We ran transition-state theory on r2SCAN+rVV10 on methoxo(methyl)bis(methylcyclopentadienyl)hafnium adsorbed on chlorinated monoclinic HfO2(-111), with 2.3 terminal Cl and 6.9 bridging Cl per nm² (1.31 nm² cell) (remark: not checked against measurements; includes the strain of a crowded layer) and found that its Ea(molecular desorption, 250 °C) in the Arrhenius rate law is 0.65 eV, its log₁₀ of the Arrhenius prefactor for desorption of the intact molecule, in s⁻¹, at 250 °C is 18.7, its log10 of the rate coefficient for molecular desorption in s⁻¹ at 150 °C is 11.0 and its log10 of the rate coefficient for molecular desorption in s⁻¹ at 250 °C is 12.5.
We ran transition-state theory on optB88-vdW//r2SCAN+rVV10 on the reaction Ru(EtCp)2 → C14H17Ru* + H* (by C-H scission; Ru(EtCp)2 = bis(ethylcyclopentadienyl)ruthenium) at a full inhibitor layer of butyltrihydroxysilane (bound by Si(nBu)(OH)3 → SiC4H11O3* + ½ H2; 5.4 per nm²) on pristine Cu(111) (10 Pa gas pressure, 1.48 nm² cell) (remark: not checked against measurements; a surface atom is drawn up, over an unknown barrier; from a constrained structure, not a true saddle; the final products' energy is unknown; the reference layer relaxed to a lower form; with estimated vibrations) and found that its base-10 logarithm of the per-site net rate in s⁻¹ at 150 °C, assuming no competing reactions is -34.8, its base-10 logarithm of the per-site net rate in s⁻¹ at 250 °C, assuming no competing reactions is -28.2 and its base-10 logarithm of the per-site net rate in s⁻¹ at 350 °C, assuming no competing reactions is -23.8.
When H2 adsorbed on TiN(111), with a full layer of O in the places of the next N, and H on one O in three, carrying the product of O-H* + Ru(EtCp)(NC4H4) → O-Ru(EtCp)* + pyrrole (A = 0.93 nm² per cell) is calculated with transition-state theory on optB88-vdW//r2SCAN+rVV10 (remark: not checked against measurements; the precursor's own reaction is doubtful), the Ea(molecular desorption, 250 °C) in the Arrhenius rate law is 0.05 eV, the log10 of the rate coefficient for molecular desorption in s⁻¹ at 150 °C is 12.5, the log10 of the rate coefficient for molecular desorption in s⁻¹ at 250 °C is 12.6, the log10 of the rate coefficient for molecular desorption in s⁻¹ at 350 °C is 12.7 and the log10 of the rate coefficient for molecular desorption in s⁻¹ at 450 °C is 12.7.
When H2 adsorbed on methylated amorphous SiO2 (a model of SiOCH), with 2.8 Si-CH3 and 1.4 OH per nm², carrying the product of O-H* + Ru(acac)2(CO)2 → O-Ru(acac)(CO)2* + Hacac (A = 1.45 nm² per cell) is calculated with r2SCAN+rVV10 (remark: not checked against measurements; one patch of a glass that a learned potential made; the slab may have a lower form), the adsorption energy for molecular (undissociated) adsorption, negative if favorable is -0.54 eV.
When bis(acetylacetonato)dioxomolybdenum adsorbed on a full inhibitor layer of (dimethylamino)trimethylsilane (bound by SiMe3(NMe2) → SiC5H14N* + ½ H2; 2.0 per nm²) on pristine W(110) (A = 1.48 nm² per cell) is calculated with optB88-vdW//r2SCAN+rVV10 (remark: not checked against measurements; the inhibitors move aside, over an unknown barrier), the adsorption energy for molecular (undissociated) adsorption, negative if favorable is -2.48 eV.
When the reaction RuO4 → RuO3* + O* at a full inhibitor layer of 1-octanethiol (bound by OctSH → C8H17S* + ½ H2; 5.7 per nm²) on bare Ru(0001) (1.57 nm² cell, gas at 10 Pa) is calculated with transition-state theory on optB88-vdW//r2SCAN+rVV10 (remark: not checked against measurements; from a constrained structure, not a true saddle; other bonds change too; the adsorbed precursor is ionized, so this holds only at about one per cell; the inhibitors move aside, over an unknown barrier; the rate leaves out the wait in a deeper state, so may be far too fast; the top may be a constrained point on the way into the layer; with estimated vibrations), the base-10 logarithm of the per-site net rate in s⁻¹ at 150 °C, assuming no competing reactions is -2.4, the base-10 logarithm of the per-site net rate in s⁻¹ at 250 °C, assuming no competing reactions is -1.8 and the base-10 logarithm of the per-site net rate in s⁻¹ at 350 °C, assuming no competing reactions is -1.4.